Computed values

Ru1 Sb2 U1 [P4/nmm] was studied in MS0, where its net magnetic moment μ equals 0.43 μ_B/atom. Cd4 Mg1 S8 Zn3 [P3m1] was studied in HSE06, where its cell volume per atom equals 23.0 Å3/atom. Within PBEsol, Ni5TlP [P4/mmm] is found to have a lowest optical phonon frequency at Γ (imaginary shown as negative) of 103.6 cm-1. B11 TiAu [P4/nmm] (+0.8% uniaxial strain along [001]) was studied in HSE06, where its DOS near EF (about ±0.2 eV) equals 0.383 states/eV per atom and its average electron speed at the Fermi level equals 5.891 10⁵ m/s.